First-principles data

In2Ga3P3As2 (R3m) (+1% biaxial strain in the (11-20) plane) was studied in hybrid DFT (HSE06), where its computed lowest direct bandgap equals 0.780 eV, its E_strained − E_unstrained equals 2.268 meV per atom and its average in-plane stress (tensile positive) equals 1.527 GPa.